high-temperature clinoenstatite (MgSiO3) (space group C2/c), (001)-oriented surface, 7.4 Å film | PBE+D3 | EA: 2.97 eV